When CHOH adsorbed on Mo(110) precovered with 1.1 PhMe per nm² (1.75 nm² cell) is calculated with RPBE//rev-vdW-DF2 (remark: the same calculation in rev-vdW-DF2 missed its lab check on clean surfaces; an adsorbed state may be short-lived; the clean surface's cell may differ in width), the change in adsorption energy relative to the clean surface (positive = weaker binding) is 0.11 eV. We ran rev-vdW-DF2 on CH2 adsorbed on Ru(0001) precovered with 1.3 cod per nm² (1.59 nm² cell, cod: 1,5-cyclooctadiene) (remark: this method missed its lab check on clean surfaces; the clean surface's cell may differ in width) and found that its change in adsorption energy relative to the clean surface (positive = weaker binding) is 0.06 eV.